formula; space group; system; functional; remark; result
Zn₃Pd; I4/mmm; -; r²SCAN-L; -; "density of states N(E) averaged over approximately EF ± 0.2 eV 0.222 states/eV per atom; ⟨vF⟩ 10.60 10⁵ m/s"
Nb₄N₅; I4/m; (100)-oriented surface, 6.8 Å thick; HISS+SOC; doubtful: it includes the strain energy of another functional's geometry; γ_surf 2.08 J m⁻²